Simulation summary

According to r2SCAN+D3(BJ), a neutral interstitial B atom (B(i)) in Pt8Ag (space group I4/mmm) (supercell of 27 atoms) has a density of states within about 0.4 eV of the Fermi energy of 0.985 states/eV per atom.